1. zinc cluster containing 5 atoms, supported on rhodium(111), lowest form found, unreacted with the surface: RPBE (remark: the same calculation in r2SCAN+rVV10 missed its lab check; a larger cell may hold a lower, longer shape) −E_form per atom of the adsorbed cluster, relative to isolated adatoms (positive = stable) 0.07 eV, adatom detachment energy (one atom, final state an isolated adatom) 0.15 eV, formation energy per atom with respect to bulk metal -0.57 eV, cluster binding energy per atom with respect to atoms in vacuum (> 0 if bound) 1.31 eV, energy cost of dividing into two surface-bound clusters with 3 and 2 atoms 0.19 eV